Calculated properties

Compound; Case; Functional; Remark; Vacuum-referenced VBM of the slab's upper half [eV]; Lowest empty level of the top half of the slab, measured from vacuum [eV]
chlorine-modified amorphous HfO₂ (bare starting surface, 2.5 substitutions/nm², each replacing one O with 2 Cl); 1.20 nm² slab cell; HSE06//r2SCAN+rVV10; "a rebuilt layer, which a real surface needn't reach; one patch of a glass that a learned potential made"; -8.36; -3.03
HF/GaAs(110) (0.7 molecules nm⁻² adsorbed on the clean surface); 1.35 nm² slab cell; r2SCAN+rVV10; this method missed its lab check on level shifts; -5.38; -4.23